4H-SiC in P63mc, P on Si's site next to interstitial N, 4H polytype, charge +1, C1 symmetry, atom: the defect's N, with 1 C and 2 Si as neighbours | r2SCAN meta-GGA | highest single-atom vibrational wavenumber with all other atoms frozen 1020 cm^-1 | Einstein-oscillator wavenumber ν̃_E for one atom vibrating along its second-stiffest axis in an otherwise rigid lattice 898 cm^-1 | single-atom vibrational frequency in the softest direction with all other atoms frozen 351 cm^-1
vacancy-compensated Gd-doped HfO2 in the antipolar Pbca structure, 6.25% Gd on cation sites, 1.56% V_O on O sites, coherent with the (111) plane of the polar phase at -3% biaxial strain, in its own most stable orientation, one SQS supercell (Hf30Gd2O63) | DFT (PBEsol) (remark: not checked against measurements) | total energy difference with respect to the Pca2_1 ferroelectric film -11.6 meV per formula unit
a shorted capacitor of wurtzite Al0.67Sc0.33N (0001) between Pt(111) electrodes, 8 cation planes thick, ordered alloy with zigzag chains of the rarer cation, fcc Pt strained to fit the film, abrupt single-domain model, polarized from bottom to top, with one added N atom in the layer of cation plane 4 from the bottom, one per 55 Å², neutral cell, planes counted from the interface that the polarization points away from | r2SCAN+rVV10 (remark: not checked against measurements) | DOS(EF) of cation plane 7 0.011 per eV per cation | DOS(EF) of cation plane 8 0.017 per eV per cation
substitutional Pd at the Nb site 3.3 Å below the Si-terminated NbSi2(10-12) surface | BEEF-vdW on rescaled rev-vdW-DF2 geometries (remark: the same calculation in rev-vdW-DF2 missed its lab check on pure metals) | substitutional energy of Pd at the Nb site (μ_Pd and μ_Nb from the pure solids) 1.47 eV | E_seg (vs. equivalent site 4.1 Å deep, negative when this site is preferred) -0.38 eV
bare cubic TaN(100), distorted, C atom (bonded to 3 H and C) of intact adsorbed EtCOOH, coverage 0.65 per nm² | PBEsol ΔSCF on r2SCAN+rVV10 geometries (remark: not checked against measurements; the thin slab distorts; the surface is metastable, as it has a lower form; the slab is probably too thin, so it may be 0.4 eV off; at best metastable, as a reacted form is lower) | C 1s core-level shift vs. C bonded to 3 H and C in gaseous propanoic acid (adsorbate-free surface work function added) -1.76 eV
clean (0001)-oriented ruthenium surface, one impact of a neutral 5 eV Cl atom, perpendicular impact, aimed 0.77 Å laterally from a surface Ru at the very top and 1.30 Å from a deeper Ru 2.0 Å beneath the top, 0 K slab, at the instant of greatest force on the projectile | r2SCAN molecular dynamics (remark: the total energy wasn't well conserved; one trajectory, not a mean) | Ek(projectile) 2.26 eV
β-phase Si3N4 (0001) surface with areal densities of 6.0 NH2/nm² and 6.0 NH/nm², band of the wag of NH2 bonded to Hf (mixed with the torsion of NH2 bonded to Hf; one mode per cell) at the reacting site after the step N-HfCl2(NH2)* + NH3 → N-HfCl(NH2)2* + HCl (earlier: HfCl4 binds at N-H and loses Cl as HCl, then NH3 replaces the grafted group's Cl with NH2, releasing HCl), 1.5 nm² surface cell | r2SCAN+rVV10 (remark: the product may have lower forms; less sure, as it couples to atoms that were held) | band composition (share of the assigned motion) 41 %
freestanding (011)-oriented HfO2 thin film 4 cation layers thick, cut from the ferroelectric orthorhombic Pca2_1 phase, polar direction c, 37 Å² surface cell with 1 F⁻ attached to the positive face and 1 O exchanged for F on the negative face | HSE06 on r2SCAN+rVV10 geometries (remark: not checked against measurements; the bare film is only metastable) | E(modified film + released H2O) − E(bare film + consumed HF), per pair of charges added to the faces -4.180 eV | ionization potential change ΔI compared with the bare slab (bulk valence band top to vacuum level, both faces averaged) 1.11 eV
cubic Y2O3 in Ia-3, Cu on Y's site, on the Y site with 6 O neighbours at a mean 2.28 Å, net spin 1 μB at charge +1 and 2 μB at charge 0, in a metastable form at charge 0 | r2SCAN meta-GGA (remark: a lower electronic state was found; one vibration describes it poorly; such values missed their lab check) | effective phonon energy ħΩ in charge state +1, along the +1/0 configuration coordinate 20 meV | HR factor, q = 0, starting at the q = +1 geometry 53 | effective phonon energy ħΩ in charge state 0, along the +1/0 configuration coordinate 22 meV | PL FWHM (0 K, electron capture, initial charge +1) 0.43 eV
an extra Ir atom in amorphous SiOₓ with x = 1.75, charge +1, Fermi level at mid-gap, mean over cells' lowest sites | r2SCAN+rVV10 on r2SCAN geometries (remark: not checked against measurements; the glass is a bond-switching model) | solution energy with bulk iridium as the reference state 3.17 eV | solution energy referenced to the isolated Ir atom -4.41 eV
hexagonal lanthanum oxide, nearest-neighbor Hf_La–F_O pair, charge -1, spin 1/2, on the O site with 6 La at a mean 2.73 Å, about C1 symmetry, nucleus: O with 4 La at 2.32 to 2.39 Å, 2.37 Å from the atom with the most spin | PBEsol on HSE06 geometries (remark: the cell is far too small for this state) | ¹⁷O isotropic hyperfine coupling constant -0.32 MHz | electron–nuclear dipolar coupling constant T for ¹⁷O (A∥ = A_iso + 2T) -2.89 MHz | e²qQ/h for ¹⁷O 0.80 MHz | net unpaired spin inside the atomic Voronoi polyhedron 0.061 electrons
zinc blende AlN with Mg on 12.5% of the cation sites and Zr on 12.5% of the cation sites, stress-free, one quasi-random Al36Mg6Zr6N48 cell | DFT-LDA (remark: not checked against measurements) | relative energy with respect to the wurtzite phase 39.9 meV per formula unit
interstitial molecular O2 in amorphous Ga2O3 | r2SCAN meta-GGA (remark: a learned potential made the glass; not checked against measurements; only 4 of 8 sites gave a value; it may sooner change its charge at most sites; a lower hop is often missed; one hop doesn't show how mobile it is; the sites that gave a value needn't be typical) | standard deviation of the lowest single-hop O2 migration barrier over void-adjacent sites in charge state 0 0.67 eV
phosphorus substituting for nickel at the coincidence interface of NiAl(110) with two graphene layers, interfacial area of 1.04 nm² per solute, 9:20 surface-cell matching, rotated 30°, strains of 0.8% and -1.2% applied to the graphene | r2SCAN+rVV10 (remark: the same calculation in r2SCAN missed its lab check; an idealized interface, with no sites tried inside the graphene) | Rice-Wang change in work of separation per solute atom, solute on the NiAl fracture surface (negative if embrittling) -0.06 eV | shift in the work of separation per unit interface area due to segregation, for cleavage leaving the solute on NiAl -0.01 J/m²
silicon (100)-(2×1) with a single bromine on each dimer atom, etch step (*Si)2SiBr2 + Cl(g) → (*Si)SiBr2Cl + *Si• (Cl• breaking the Si-Si back bond; once the site has reacted with 1 Br2), 1.18 nm² supercell | RPBE//r2SCAN+rVV10 (remark: r2SCAN+rVV10 missed its lab check on barriers; includes the strain of a crowded layer; its electronic state is in doubt; one ligand starts as a bridge to another atom; other bonds change too; semilocal DFT tends to lower or remove radicals' barriers) | activation energy Ea, referenced to the adsorbed state 0.61 eV | reverse activation energy 1.67 eV
HfO2/Si(001), Si atom (bonded to 3 Si at 2.33 to 2.47 Å; 3.8 Å from the defect's centre; 4.3 Å into the Si from the interface) at a Si vacancy (charge 0; 4.6 Å into the Si from the interface) in a stack | r2SCAN ΔSCF on HSE06 geometries (remark: atoms' shifts narrowly missed their lab check; one small model of the interface; atoms move off their sites; the defect has rebonded away from its first site; the frozen core made Si's shifts 12% too large in test molecules) | defect-induced shift in the Si 2p binding energy of the same atom 0.39 eV
MgZn3Se4 in P-43m, interstitial As, an ordered alloy, with the pure elements as reservoirs | r2SCAN with HSE06 band edges (remark: a lower state may be missing; not checked against measurements) | formation energy ΔEf with the Fermi level at the center of the bandgap 2.94 eV | favored charge state for the Fermi level at the gap center 1 e
a shorted capacitor of polar (Pca21) HfO2 (001) between W(110) electrodes, 8 cation planes thick, bcc W strained to fit the film, abrupt single-domain model, polarization counted from cubic fluorite, with 1 O added for each outermost cation at its top interface, polarized away from the top interface | PBEsol with a finer k-mesh on r2SCAN+rVV10 geometries (remark: not checked against measurements; includes any change in the interface's reconstruction) | uncorrected ΔEox (stoichiometric → oxidised interface, vs. O2 at 0 K) -3.89 eV per O added
bare TiN(100), C atom (in C5H5Ni; bonded to H, 2 C and Ni; one of 5 alike) of reacted NiCp2 (split into C5H5Ni (on N) and C5H5 (on Ti)), coverage 0.86 per nm² | r2SCAN+rVV10 (remark: other products may be lower) | carbon–hydrogen bond length 1.08 angstrom | shortest C–C bond length 1.42 angstrom | largest bond length d(C–C) 1.43 angstrom | carbon–nickel bond length 2.12 angstrom | height z (z = 0 at the top heavy atom of the adsorbate-free surface) 3.4 angstrom
p(2×2) asymmetric-dimer reconstruction of clean Ge(100), surface Ge atom (bonded to 3 Ge, and to Cl of the adsorbate; 0.5 Å below the adsorbate-free surface's top heavy atom) beside reacted PCl3 (split into Cl2P (on Ge) and Cl (on Ge)), areal coverage of 0.78 per square nanometer | r2SCAN+rVV10 (remark: other products may be lower) | shortest Ge–Ge bond length 2.46 angstrom | largest bond length d(Ge–Ge) 2.51 angstrom | germanium–chlorine bond distance to the adsorbate 2.20 angstrom
low quartz (silica), nearest-neighbor Cu_i–Zr_Si pair, charge +2, spin 1/2, about C1 symmetry, nucleus: Cu with 4 O at 1.88 to 2.28 Å, part of the defect and with the most spin | HSE06 hybrid DFT (remark: transition-metal guests' couplings missed their lab check; the orbital term is left out, and may be large) | anisotropic part (A∥ − A_iso)/2 of the ⁶³Cu hyperfine interaction 267 MHz
Cl-terminated Si0.5Ge0.5(100)-(2×1) (one Cl per dimer atom), one impact of a neutral 15 eV Ar atom, incident along the surface normal, impact point 0.1 Å from the centre of the widest gap among the topmost atoms, path 1.85 Å from Ge at 1.2 Å below the top and 0.23 Å from Ge at 2.5 Å below the top, substrate at 0 K, depths relative to the highest host atom, positive downward | r2SCAN molecular dynamics (remark: one trajectory, not a mean) | potential energy gained by the system at time 245.1 fs 8.46 eV | potential energy gained by the system at time 287.1 fs 7.14 eV | potential energy gained by the system at time 371.1 fs 7.13 eV
gas-phase reaction SiF2(NH2)2 + NH3 → SiF(NH2)3 + HF | transition-state theory with Eckart tunneling on ωB97M-V//ωB97X-D3(BJ) (remark: this method missed its lab check on rates) | log10 k_HPL at 100 °C (k in cm³/molecule/s) -25.8 | log10 k_HPL at 200 °C (k in cm³/molecule/s) -23.4 | log10 k_HPL at 300 °C (k in cm³/molecule/s) -21.8 | log10 k_HPL at 400 °C (k in cm³/molecule/s) -20.6
anatase titanium dioxide in I41/amd, vanadium-for-Ti substitution, charge -1, spin 1, about C2v symmetry, nucleus: O with 2 Ti at 1.85 to 1.93 Å and 1 V at 2.01 Å, 2.01 Å from the atom with the most spin, mean of 2 alike | HSE06 hybrid DFT | ¹⁷O isotropic hyperfine coupling constant 1.69 MHz | electron–nuclear dipolar coupling constant T for ¹⁷O (A∥ = A_iso + 2T) -0.91 MHz | e²qQ/h for ¹⁷O -1.01 MHz | EFG asymmetry parameter η 0.27 | net unpaired spin inside the atomic Voronoi polyhedron 0.028 electrons | s-projected spin magnetization within the atom's PAW sphere -0.001 electrons